Computed values

r2SCAN gives Sr5Ca4Mg2 (space group Pbam) a minimum Ca–Mg interatomic distance of 3.59 Å, a minimum Sr–Mg interatomic distance of 3.61 Å and a minimum Sr–Ca interatomic distance of 4.05 Å.
r2SCAN predicts that tetragonal Al2GaTi (space group P4/mmm) has an elastic stiffness C11 of 195 GPa, an elastic stiffness C12 of 91.8 GPa, an elastic stiffness C13 of 64.5 GPa, an elastic stiffness C33 of 209 GPa, an elastic stiffness C44 of 71.0 GPa and an elastic stiffness C66 of 77.5 GPa.
r2SCAN predicts that Li6Be3(BO3)4 (space group P-1) has a bulk elastic modulus of 102 GPa.
r2SCAN predicts that tetragonal AuBa2GeRh (space group P4/nmm) has an occupation n_4s per Ge atom of 1.6, an occupied Ge 4s band centre relative to EF of -8.89 eV, an occupation n_4p per Ge atom of 3.1 and an occupied Ge 4p band centre relative to EF of -3.04 eV.
r2SCAN gives tetragonal Al2Ge8Y11 (space group I4/mmm) a mean atomic volume of 23.6 Å3/atom.
r²SCAN+U predicts that cubic BaLa3Mn4O12 (space group Im-3m) has an unscreened free-electron (Drude) plasma energy of 3.35 eV, a lowest plasmon excitation energy of 12.36 eV, a solar-weighted absorptance of an optically thick sample of 69 %, a luminous transmittance T_lum for a 10 nm thin film of 79 % and an average interband contribution to Im(ε) in the 800–2500 nm range of 3.2.
r2SCAN gives MgMnCrS4 (space group C2/c) a conduction-band density-of-states effective mass of 0.79 m0, an effective DOS Nc (T = 300 K) of 1.8e+19 cm^-3, an energy offset of the next same-spin conduction band of 0.91 eV, a hole effective mass of 1.1 m0, a density of states effective mass of holes of 1.9 m0 and an effective valence band density of states (300 K) of 6.7e+19 cm^-3.
r2SCAN predicts that hexagonal RuSrY3 (space group P63/mmc) has a bulk elastic modulus of 32 GPa.
r2SCAN gives La2CoAuC (space group P4/mmm) a volume-normalized absorption cross section of a small nanosphere in water (400–700 nm) of 24 μm²/μm³ and a volume-normalized absorption cross section of a small nanosphere in water (700–1350 nm) of 7.1 μm²/μm³.
r2SCAN gives orthorhombic BaCu2Ge3O9·H2O (space group Cmcm) a mean atomic volume of 11.7 Å3/atom.
r²SCAN+U gives trigonal AgCaCl6Cr (space group P-31c) an enthalpy of formation of -1.65 eV atom⁻¹.
r2SCAN gives tetragonal Au2BaF8 (space group I422) an average Bader volume of Ba of 24.9 Å^3, an average Bader volume of Au of 17.6 Å^3 and an average Bader volume of F of 15.9 Å^3.
HSE06 predicts that triclinic GaSe2Te (space group P1) has a computed band gap Eg of 1.23 eV.
r2SCAN predicts that tetragonal La2Nb2O5Se2 (space group I4/mmm) has a DOS at the Fermi level of 0.19 per eV per atom.
r²SCAN+rVV10 shifted to the HSE06 gap gives orthorhombic Ba2CsPaS5 (space group Immm) a computed E_onset − Eg of 0.17 eV, a direct absorption onset at α = 10 μm⁻¹ of 3.12 eV, a direct absorption coefficient at 589 nm of 0.00 per μm and an ideal solar cell efficiency for a 0.5 μm thick absorber with direct absorption only of 7.4 %.
r2SCAN gives monoclinic C2Fe17La2 (space group C2/m) a plasma frequency of 1.99 eV, an RMS Fermi velocity of 1.98 ×10⁵ m/s, a figure of merit ρ0λ of 28.4 ×10⁻¹⁶ Ω m², a minimum unscreened plasma frequency of 1.79 eV, a plasma frequency along the direction where it is highest of 2.29 eV and a ρ × λ (best axis) of 21.1 ×10⁻¹⁶ Ω m².
r2SCAN gives orthorhombic Ga2PdTb (space group Cmcm) a bulk elastic modulus of 108 GPa.
r2SCAN predicts that tetragonal Ni9Sb2Ti (space group P4/mmm) has an enthalpy of formation of -0.21 eV atom⁻¹.
r²SCAN+U predicts that trigonal CoF6RbSb (space group P3) has a magnetic moment of 0.33 Bohr magnetons per atom.
r2SCAN predicts that VNiAu (space group I4mm) (remark: elastically unstable) has a mass density of 12.3 g/cm³.
r²SCAN+rVV10 shifted to the HSE06 gap gives orthorhombic Fr2PdPo2 (space group Immm) a refractive index at 589 nm for light polarized along a of 2.72, a b-axis refractive index at 589 nm of 3.42 and an index of refraction along c at a wavelength of 589 nm of 2.45.
HSE06 predicts that triclinic CoNi2O24P6Ti3 (space group P1) has a computed band gap Eg of 2.43 eV.
r²SCAN+U gives Sr3Cr2O8 (space group P1) a mean net atomic charge of Sr from Bader analysis of 1.66 e, a mean net atomic charge of Cr from Bader analysis of 2.08 e and a mean net atomic charge of O from Bader analysis of -1.14 e.
r²SCAN+U predicts that triclinic Fe7O20P4 (space group P-1) has a mean atomic volume of 11.4 Å3/atom.